1. Hg2Pd2O7 in Fd-3m, #227: r²SCAN energy of formation -0.4 eV/atom
2. beta-Mg3As2 in P-3m1: HSE06 calculated least direct gap 1.73 eV, calculated band gap with spin-orbit coupling 1.51 eV; vs experiment: Mg3As2 (cubic, Ia-3): band gap 2.6 eV
3. alpha-quartz SiO2 in P3121: r2SCAN, averaged at 300 K, over all directions mean hole mass 4.83 mₑ
4. La2Tm3Ru2 in C2/c, #15, (110) surface plane: PBEsol surface energy 1.1 J/m2